First-principles data

r²SCAN gives the (001) surface of LiCu5Ta2Te8 (P-4m2) a surface energy γ of 0.0 J/m2.
r2SCAN+rVV10 gives the (100) surface of Ga2SbAs (Pmn21) a surface energy γ of 0.6 J/m2.
r²SCAN gives the (100) B2 MgLa surface (No. 221) a surface energy γ of 0.9 J/m2.
r²SCAN predicts that the (101) surface of Hg2GeSiP4 (I-4) (remark: may be polar) has a surface energy γ of 0.7 J/m2.
r2SCAN+D4 gives the (10-17) MoW6 surface (No. 166) a surface energy γ of 3.8 J/m2.
LDA predicts that the (100) surface of MnB4 (P21/c) (no spin) has a surface energy γ of 2.3 J/m2.
r2SCAN+rVV10 predicts that the (001) PbF4 surface (No. 139) has a surface energy γ of 0.2 J/m2.
r²SCAN predicts that the (110) surface of Sr6Mg23In (Fm-3m) has a surface energy γ of 0.7 J/m2.
r²SCAN predicts that the (100) PtS surface (No. 131) has a surface energy γ of 1.1 J/m2.
r²SCAN predicts that the (001) surface of La2YMg2 (I4/mmm) has a surface energy γ of 0.8 J/m2.
r²SCAN predicts that the (10-10) Al3IrTa2 surface (No. 194) has a surface energy γ of 2.0 J/m2.
r2SCAN+rVV10 gives the (213) surface of KAuH3 (I4/mmm) a surface energy γ of 0.4 J/m2.